- intermetallic BaIn4 (C2/m): r2SCAN meta-GGA colour CIELAB (L*) 83, colour CIELAB (a*) 0.00, colour CIELAB (b*) -3, colour CIELAB (C*) 3
- Sc4Ir2PtZn (R-3m): r2SCAN meta-GGA colour CIELAB (L*) 72, colour CIELAB (a*) 2, colour CIELAB (b*) 14, colour CIELAB (C*) 15
- MgAg4Ga4 (C2/m): r2SCAN meta-GGA colour CIELAB (L*) 89, colour CIELAB (a*) 1, colour CIELAB (b*) 4, colour CIELAB (C*) 4
- Nb2Ni12P7 (niobium nickel phosphide) (P-6): r2SCAN meta-GGA colour CIELAB (L*) 75, colour CIELAB (a*) 3, colour CIELAB (b*) 3, colour CIELAB (C*) 4